First-principles data

[PBEsol ΔSCF on HSE06+D3(BJ) geometries] h-BN on monolayer WSe2, mean line of the regular Se atoms inside the monolayer WSe2 in a stack (remark: one small model of the interface): difference of the Se 3d binding energy from that of gaseous H2Se (the solid's counted from the valence band maximum of monolayer WSe2, and the gas's from the vacuum level) = -8.06 eV